[r2SCAN ΔSCF on HSE06 geometries] non-crystalline HfO₂ layer over a non-crystalline InGaZn₄O₇ underlayer, Hf atom (bonded to 7 O at 2.01 to 2.71 Å; 2.7 Å from the defect's centre; 3.9 Å into the amorphous HfO2 from the interface) at interstitial H (charge +1; 1.8 Å into the amorphous HfO2 from the interface) in a stack (remark: atoms' shifts narrowly missed their lab check; one small model of the interface; the frozen core made Hf's shifts 21% too large in test molecules): core-level Hf 4f binding-energy shift (relative to the mean line inside the amorphous HfO2 without the defect) = 0.55 eV
[PBEsol ΔSCF on HSE06+D3(BJ) geometries] non-crystalline HfO₂ on top of a single WSe₂ monolayer, Hf atom (bonded to 6 O at 1.98 to 2.34 Å; 2.4 Å from the defect's centre; 2.5 Å into the amorphous HfO2 from the interface) at an O vacancy (charge +2; 1.5 Å into the amorphous HfO2 from the interface) in a stack (remark: atoms' shifts narrowly missed their lab check; one small model of the interface; includes a wider rearrangement of the stack; the frozen core made Hf's shifts 21% too large in test molecules): core-level Hf 4f binding-energy shift (relative to the same atom without the defect) = 0.50 eV, initial-state part of the Hf 4f shift (relative to the same atom without the defect) = 0.49 eV, final-state (screening) part of the Hf 4f shift (relative to the same atom without the defect) = 0.01 eV
[PBEsol ΔSCF on HSE06 geometries] monoclinic HfO₂(001)/amorphous SiO₂ stack, Hf atom (bonded to 5 O at 1.95 to 2.12 Å; 2.1 Å from the defect's centre; 1.7 Å into the monoclinic HfO2 from the interface) at an O vacancy (charge +2; 3.5 Å into the monoclinic HfO2 from the interface) in a stack (remark: atoms' shifts narrowly missed their lab check; one small model of the interface; atoms move off their sites; the defect has rebonded away from its first site; the frozen core made Hf's shifts 21% too large in test molecules): core-level Hf 4f binding-energy shift (relative to the same atom without the defect) = 1.32 eV, initial-state part of the Hf 4f shift (relative to the same atom without the defect) = 1.41 eV, final-state (screening) part of the Hf 4f shift (relative to the same atom without the defect) = -0.09 eV
[PBEsol ΔSCF on r2SCAN geometries] m-HfO₂(010) between Pt(111) electrodes, Hf atom (bonded to 7 O at 2.08 to 2.22 Å; 1.9 Å from the defect's centre; 5.1 Å into the monoclinic HfO2(010) from the electrode's outer plane) at an O vacancy (4.1 Å into the monoclinic HfO2(010) from the electrode's outer plane) in a stack (remark: atoms' shifts narrowly missed their lab check; one small model of the interface; atoms move off their sites; the defect has rebonded away from its first site; the frozen core made Hf's shifts 21% too large in test molecules): core-level Hf 4f binding-energy shift (relative to the same atom without the defect) = 0.35 eV, initial-state part of the Hf 4f shift (relative to the same atom without the defect) = 0.46 eV, final-state (screening) part of the Hf 4f shift (relative to the same atom without the defect) = -0.11 eV
[PBEsol ΔSCF on HSE06 geometries] non-crystalline HfO₂ layer over a non-crystalline InGa₃Zn₂O₈ underlayer, Hf atom (bonded to 6 O at 2.02 to 2.32 Å and 2 F at 2.14 to 2.50 Å; bonded to the added F; 0.2 Å into the amorphous HfO2 from the interface) at an O vacancy with added 2 F (charge 0; 0.2 Å into the amorphous HfO2 from the interface) in a stack (remark: atoms' shifts narrowly missed their lab check; one small model of the interface; includes a wider rearrangement of the stack; a lower structure may be missing; the frozen core made Hf's shifts 21% too large in test molecules): core-level Hf 4f binding-energy shift (relative to the mean line inside the amorphous HfO2 without the defect) = -0.04 eV, initial-state part of the Hf 4f shift (relative to the mean line inside the amorphous HfO2 without the defect) = -0.09 eV, final-state (screening) part of the Hf 4f shift (relative to the mean line inside the amorphous HfO2 without the defect) = 0.05 eV
[r2SCAN ΔSCF on HSE06 geometries] orthorhombic Hf0.5Zr0.5O2(100) on amorphous SiO2, Hf atom (bonded to 6 O at 1.96 to 2.82 Å and 1 H at 1.98 Å; bonded to the added H; 1.3 Å into the orthorhombic Hf0.5Zr0.5O2 from the interface) at an O vacancy with added H (charge +1; 0.4 Å into the orthorhombic Hf0.5Zr0.5O2 from the interface) in a stack (remark: atoms' shifts narrowly missed their lab check; one small model of the interface; the alloy is an ordered stand-in; includes a wider rearrangement of the stack; the frozen core made Hf's shifts 21% too large in test molecules): core-level Hf 4f binding-energy shift (relative to the same atom without the defect) = 0.06 eV
[PBEsol ΔSCF on HSE06 geometries] non-crystalline HfO₂ layer over a non-crystalline In₂O₃ underlayer, Hf atom (bonded to 6 O at 2.01 to 2.60 Å; 2.4 Å from the defect's centre; 0.6 Å into the amorphous HfO2 from the interface) at an O vacancy (charge +2; at the interface) in a stack (remark: atoms' shifts narrowly missed their lab check; one small model of the interface; includes a wider rearrangement of the stack; the frozen core made Hf's shifts 21% too large in test molecules): core-level Hf 4f binding-energy shift (relative to the same atom without the defect) = 0.40 eV, initial-state part of the Hf 4f shift (relative to the same atom without the defect) = 0.42 eV, final-state (screening) part of the Hf 4f shift (relative to the same atom without the defect) = -0.02 eV
[PBEsol ΔSCF on r2SCAN geometries] monoclinic HfO₂ [#14], Nb_Hf-S_O complex, charge +1, on the O site with 3 Hf at 2.04 to 2.14 Å, atom: Hf with 6 O at 2.03 to 2.25 Å and 1 S at 2.57 Å, 2.6 Å from the defect (remark: such values missed their lab check, which had only other elements; the frozen core may make Hf's shifts 10 to 20% too large): core-level Hf 4f binding-energy shift (relative to the perfect crystal) = 0.13 eV
[PBEsol ΔSCF on HSE06 geometries] HfO₂/SiO₂/Si(001), Hf atom (bonded to 4 O at 1.99 to 2.30 Å and 1 Hf at 3.37 Å; 1.8 Å from the defect's centre; 4.6 Å into the amorphous HfO2 from the SiO2/HfO2 interface nearest the channel's upper face) at an O vacancy (charge 0; 4.5 Å into the amorphous HfO2 from the SiO2/HfO2 interface nearest the channel's upper face) in a stack (remark: atoms' shifts narrowly missed their lab check; one small model of the interface; a final state kept from drawing electrons into an empty level; the frozen core made Hf's shifts 21% too large in test molecules): core-level Hf 4f binding-energy shift (relative to the mean line inside the amorphous HfO2 without the defect) = -0.58 eV, initial-state part of the Hf 4f shift (relative to the mean line inside the amorphous HfO2 without the defect) = -0.26 eV, final-state (screening) part of the Hf 4f shift (relative to the mean line inside the amorphous HfO2 without the defect) = -0.32 eV
[HSE06 ΔSCF on r2SCAN geometries] wurtzite AlN [P63mc], Hf on Al's site next to Mg on Al's site, charge 0, atom: Hf with 5 N at 1.98 to 2.92 Å, part of the defect (remark: such values missed their lab check, which had only other elements; the frozen core may make Hf's shifts 10 to 20% too large): core-level Hf 4f binding-energy shift (relative to Hf on Al's site at charge +1) = -0.66 eV
[LAK ΔSCF on r2SCAN geometries] (010)-oriented monoclinic HfO₂ between two (001)-oriented TiN electrodes with O added at an areal density of 3.7 nm⁻², Hf atom (bonded to 7 O at 2.15 to 2.28 Å and 1 N at 2.19 Å; bonded to the added N; 3.1 Å into the monoclinic HfO2(010) from the electrode's outer plane) at N on O's site (2.1 Å into the monoclinic HfO2(010) from the electrode's outer plane) in a stack (remark: atoms' shifts narrowly missed their lab check; one small model of the interface; the shift's zero is unsure by a few tenths of an eV; the frozen core made Hf's shifts 21% too large in test molecules): core-level Hf 4f binding-energy shift (relative to the mean line 3 to 5.5 Å from the metal in the monoclinic HfO2(010) without the defect) = 0.05 eV
[r2SCAN ΔSCF on HSE06 geometries] amorphous HfO2 on amorphous Al2O3, Hf atom (bonded to 6 O at 2.07 to 2.37 Å; 2.5 Å from the defect's centre; 3.5 Å into the amorphous HfO2 from the interface) at an O vacancy (charge -2; spin moment 2 μB; 5.1 Å into the amorphous HfO2 from the interface) in a stack (remark: atoms' shifts narrowly missed their lab check; one small model of the interface; the mean of any spin-split line; includes a wider rearrangement of the stack; the frozen core made Hf's shifts 21% too large in test molecules): core-level Hf 4f binding-energy shift (relative to the same atom without the defect) = -2.04 eV